Simulation summary

At the r²SCAN+rVV10 level, LaYS$_{2}$F$_{2}$ in P6$_{3}$mc, hexagonal shows a calculated smallest direct band-gap energy E$_{g}$,dir of 3.54 eV.

At the r²SCAN+rVV10 level, V$_{2}$O$_{5}$ in Pnma, orthorhombic shows a net magnetic moment μ of 0.0 Bohr magnetons per atom.